Simulation summary

compound & case & method & remark & E$_{a}$ [eV] \\
\hline
SiOCH model surface of methylated a-SiO$_{2}$ (2.8 Si-CH$_{3}$/nm², 1.4 OH/nm²) & reaction C2F3O2* + H* → CF3COOH at a full inhibitor layer of CF3COOH (bound by CF3COOH + OH* → C2O2F3* + H2O; 0.7 per nm²), 1.45 nm² of surface per supercell & rev-vdW-DF2//r2SCAN+rVV10 & r2SCAN+rVV10 missed its lab check on layers' densities and losses; from a constrained structure, not a true saddle; one patch of a glass that a learned potential made; the products lie above the transition state; the saddle may be that of another motion; the slab may have a lower form & 3.73 \\